Sr₂CaHgHf₂ZrTiO₁₂ (P1, #1) was studied in r²SCAN, where its modulus of rigidity (G) equals 86 GPa and its E equals 217 GPa.
iridium telluride (IrTe₂) (P3̄m1, #164) was studied in G0W0@r2SCAN, where its G0W0 electron lifetime at 2 eV equals 13.3 fs, its electron IMFP at 2 eV (G0W0) equals 7.8 nm, its electron IMFP at 5 eV (G0W0) equals 2.2 nm, its G0W0 hole lifetime at 2 eV equals 3.6 fs and its G0W0 hole inelastic mean free path at 2 eV equals 1.0 nm.
Within AMSET (r2SCAN's bands fitted to HSE06's, with spin-orbit coupling), Ca4SbBr5 (I41/amd) (temperature: 300, bands: hse06, carriers: holes, doping: 19) is found to have a fraction of hole scattering due to polar phonons in the pure crystal at 300 K of 98 % and a p-type Seebeck coefficient S (10¹⁹ cm⁻³, 300 K, AMSET) of 288 μV/K.
Within DFT-LDA, the Ti-V-W-Zn compound Ti₂V₂W₃Zn (P4/mmm, #123) is found to have a D_calc of 11.77 g/cm³, an energy above the convex hull of competing phases of 34 meV atom⁻¹ and a N(E_F) of 0.90 per eV per atom.
The (101̄1) surface plane of silver titanium sulfide (AgTiS₂) (P6₃/mmc, #194) was studied in r²SCAN, where its specific surface energy equals 0.53 J/m².
Within r2SCAN+rVV10, neodymium rhodium telluride (NdRhTe) (F4̄3m, #216) is found to have a ΔE_f of -1.23 eV/atom.
the Mg-Ta-W-Au compound Mg₄Ta₃W₂Au₅ (P4/mmm, #123) was studied in r²SCAN, where its computed band-gap energy equals 0.00 eV.
Within r2SCAN+rVV10, the Ta-Au compound TaAu₂ (I4/mmm, #139) is found to have a volume of 17.1 Å^3/atom.
Within r²SCAN, Tl₆Ge₂O₇ (P3̄, #147) is found to have a volume of 23.3 Å^3/atom.
Within an independent-particle absorption spectrum (r2SCAN+rVV10, shifted to HSE06's gap), GaAlTe5 (Cm) (remark: by direct transitions alone, 0.47 eV above the indirect gap) is found to have an E(α = 1 μm⁻¹) of 1.53 eV.
The (0001) surface plane of lanthanum tungsten boride (LaWB₄) (P6/mmm, #191) was studied in r²SCAN, where its E_vac − E_F equals 3.00 eV.
CdAlGe₃Si₃AsS (R3m, #160) was studied in r²SCAN, where its volume equals 22.4 Å^3/atom.
Within DFT-LDA, the Pt-Ag compound PtAg₃ (Pm3̄m, #221) (compare: mixture) is found to have a LDA equilibrium volume of 15.59 Å^3/atom and a LDA formation energy of 0.008 eV/atom.
The (001) surface of ZnPbP8 (P4/nmm) was studied in r²SCAN, where its specific surface energy equals 0.25 J/m².
Within GGA-PBEsol, the La-Y-Cd compound La₆YCd (R32, #155) (remark: relaxed again into space group Fm-3m) is found to have a logarithmically averaged phonon energy ħω_log of 7.1 meV, a defect-free London length λ_L of 86 nm, a clean-limit coherence length of 37 nm, a superconducting gap variation over the Fermi surface of 17 % and a twice the first moment of the Eliashberg function α²F(ω) of 67 meV².
Within r²SCAN, Be2VN3 (Cmc21) is found to have a ΔE_f of -1.09 eV/atom.
Within Boltzmann equation in r2SCAN, AlCrP₂O₂N₄ (Pmc2₁, #26) (temperature: 300, grain: 20) is found to have an average phonon broadening relative to mode frequency at 300 K from the BTE with the r2SCAN functional of 0.44 % and a ratio of coherence conductivity κ_c to total lattice thermal conductivity κ_L at 300 K (BTE with the r2SCAN functional) of 0.59 %.
Within Boltzmann equation in r2SCAN+rVV10, sodium aluminum antimonide (NaAlSb₄) (Pnma, #62) (temperature: 300) is found to have an isotropic average of the lattice thermal conductivity tensor at 300 K (Boltzmann transport, r2SCAN meta-GGA) of 0.86 W/mK, a smallest principal value of the lattice thermal conductivity tensor at 300 K from the Boltzmann transport equation with r²SCAN of 0.47 W/mK, a ratio of κ_L in the most conductive direction to that in the least conductive at 300 K (Boltzmann transport, r²SCAN) of 3.41, an average phonon broadening relative to mode frequency at 300 K from the BTE with the r2SCAN functional of 3.70 % and a ratio of coherence conductivity κ_c to total lattice thermal conductivity κ_L at 300 K (BTE with the r2SCAN functional) of 13.07 %.
Within PBEsol, with HSE06's band energies, BSb (F4̄3m, #216) (carriers: both) is found to have a mobility of holes along the most favourable axis, computed using full matrix elements of 2400 cm² V⁻¹ s⁻¹, a μ(m*_DOS/m_0)^(3/2) for holes of 850 cm² V⁻¹ s⁻¹, a momentum relaxation time τ_m for holes of 420 fs, a magnitude of the Seebeck coefficient at a hole concentration of 10¹⁸ cm⁻³ in that model of 350 μV/K, an acoustic-phonon share of the inverse hole mobility 1/μ_h (nearest 5%) of 50 % and a valence-band DOS mass m*_DOS based on HSE06 band energies of 0.51 mₑ.
BeHfSiO₅ (P1, #1) was studied in r²SCAN, where its B_0 equals 81 GPa.
Within r²SCAN, the (101̄4) surface plane of molybdenum ruthenium phosphide (MoRuP₂) (P6₃/mmc, #194) is found to have a specific surface energy of 1.51 J/m².
mercury indium telluride (HgIn₂Te₄) (P4̄2m, #111) (temperature: 300) was studied in r2SCAN+rVV10, where its c-axis lattice thermal conductivity at 300 K from the Boltzmann transport equation with r2SCAN equals 1.42 W/mK.
beryllium zirconium chloride (BeZr₆Cl₁₂) (R3̄, #148) was studied in r²SCAN, where its modulus of rigidity (G) equals 19 GPa and its E equals 45 GPa.
La₂ZrTiO₄N₂ (Pc, #7) was studied in HSE06, on the structure from r2SCAN, of the electrons alone, at long wavelengths, where its HSE06 refractive index equals 2.441 and its HSE06 birefringence equals 0.136.
Within r²SCAN, zirconium niobium beryllium boride (Zr₂NbBeB₅) (P3m1, #156) is found to have a computed band-gap energy of 0.00 eV.
Within r2SCAN+rVV10, K₃BaPr₄CuSeS₈ (Pmm2, #25) (remark: 4f levels left out) is found to have a computed Kane energy at the minimum direct band gap of 0.00 eV.
hafnium titanium nitride (Hf₂Ti₅N₉) (C2/m, #12) was studied in r²SCAN, where its B_0 equals 266 GPa.
Within HSE, Zn₂InSbO₆ (R3, #146) is found to have a magnetic moment per atom of 0.00 μ_B/atom.
Tl₂GeTe₃ (P2₁/c, #14) was studied in r2SCAN+rVV10, where its volume equals 32.5 Å^3/atom.
Within r²SCAN, magnesium zinc oxide (MgZn₃O₄) (Pm3̄m, #221) (temperature: 300) is found to have a c-axis lattice thermal conductivity at 300 K from the Boltzmann transport equation with r2SCAN of 13.03 W/mK.
C₈H₈Br (C222, #21) was studied in r2SCAN+rVV10, where its magnetic moment per atom equals 0.00 μ_B/atom.
Within r²SCAN, iron nickel boride (FeNi₃B₂) (Fmm2, #42) (remark: the magnetic order is undecided) is found to have a magnetic moment per atom of 0.51 μ_B/atom.